Calculated properties

Within r2SCAN+rVV10, C₂₀H₁₆N₂O₂ (space group P-1) is found to have an incompressibility of 16 GPa.